{"formula": "Fe3Ir", "case": "(100) film, about 8 Å thick ({0001} on the underlying hexagonal axes), with Mn for the outermost Fe", "xc": "r2SCAN", "net magnetization [μB/atom]": 2.36}
{"formula": "Nb2Sn2S7Se", "sg": "P3m1", "case": "neutral sulfur monovacancy (site 6 of 7), 36-atom cell", "xc": "BEEF-vdW", "D(E) averaged from about 0.4 eV below to about 0.4 eV above EF [states/eV per atom]": 0.327}